Compound	Space group	Case	Method	Remark	Result
ZrNCl	-	two-dimensional crystal, -2.4% biaxial strain in its plane	CHGNet 0.3.0 (machine-learned potential)	without LO-TO splitting	top zone-centre optical mode 465 cm⁻¹
monoclinic VMn2Cu3O6	Cm	-	DFT (r2SCAN)	-	magnetic moment per atom 0.00 μB per atom